Computed values

r²SCAN+rVV10 predicts that tetragonal Cr₅B₃ (112) grown on rhombohedral Sb₂Te₃ (0001) has a shortest interatomic distance across the interface of 2.51 Å and an interface dipole potential of 0.412 eV. r²SCAN+rVV10 gives fcc Rh (100) grown on orthorhombic CaZrO₃ (010), fit 2 a shortest interatomic distance across the interface of 2.10 Å and an interface dipole potential of 1.18 eV. r²SCAN+rVV10 predicts that Fm-3m CoSi2(110) on R-3m CdCN2(11-20) has a shortest interatomic distance across the interface of 1.86 Å and an interface dipole potential of 1.48 eV. r²SCAN+rVV10 gives C2/m Nb2Se(001) on Ibam Ba2ZnSb2(010) a shortest interatomic distance across the interface of 3.13 Å and an interface dipole potential of 0.902 eV. r²SCAN+rVV10 predicts that cubic TiC (100) grown on cubic ZnSe (110) has a shortest interatomic distance across the interface of 1.98 Å and an interface dipole potential of -0.401 eV. r²SCAN+rVV10 predicts that cubic YMg (110) grown on cubic ScPdSb (100), fit 3 has a shortest interatomic distance across the interface of 2.61 Å and an interface dipole potential of -0.105 eV. r²SCAN+rVV10 predicts that cubic Nb₃Pt (100) grown on orthorhombic Sb₂S₃ (100) has a shortest interatomic distance across the interface of 2.35 Å and an interface dipole potential of -0.814 eV. r²SCAN+rVV10 predicts that tetragonal TaMoN (001) grown on Ruddlesden-Popper Ba₂ZrS₄ (001) has a shortest interatomic distance across the interface of 2.72 Å and an interface dipole potential of -0.246 eV. r²SCAN+rVV10 predicts that C2/m CoGe(100) on Pna21 BeSiN2(120) has a shortest interatomic distance across the interface of 1.99 Å and an interface dipole potential of 0.0279 eV. r²SCAN+rVV10 gives α-Ti₃AlC₂ (0001) grown on orthorhombic InGaN₂ (100) [wurtzite (11-20)] a shortest interatomic distance across the interface of 1.95 Å and an interface dipole potential of 1.18 eV. r²SCAN+rVV10 gives tetragonal TiAl₃ (101) grown on spinel ZnAl₂S₄ (111) a shortest interatomic distance across the interface of 2.28 Å and an interface dipole potential of 1.00 eV. r²SCAN+rVV10 predicts that P63/mmc CuS(0001) on Pnma BiCuS2(001) has a shortest interatomic distance across the interface of 2.23 Å. r²SCAN+rVV10 predicts that orthorhombic Fe₃Al₂Si₄ (001) grown on PuBr3-type DyCl₃ (001) has a shortest interatomic distance across the interface of 2.27 Å and an interface dipole potential of -0.0579 eV. r²SCAN+rVV10 gives P6/mmm SrPd5(0001) on I4/mmm Sr2ZnN2(001), fit 2 a shortest interatomic distance across the interface of 2.08 Å and an interface dipole potential of 3.66 eV. r²SCAN+rVV10 predicts that fcc Au (111) grown on cubic Rb₂TeCl₆ (111), fit 2 has a shortest interatomic distance across the interface of 3.19 Å and an interface dipole potential of 0.742 eV. r²SCAN+rVV10 predicts that fcc Al (110) grown on monoclinic InGa₃N₄ (010) [wurtzite (11-20)] has a shortest interatomic distance across the interface of 1.86 Å and an interface dipole potential of 0.00680 eV.